Calculated properties

Crystal	Space group	Functional	Mean separation ⟨d⟩ between copper and its 12 closest neighbors [Å]
orthorhombic Mn2Co3CuNi2	No. 69	PBEsol	2.467
orthorhombic Cu2Pt3Ag4	No. 44	r2SCAN	2.775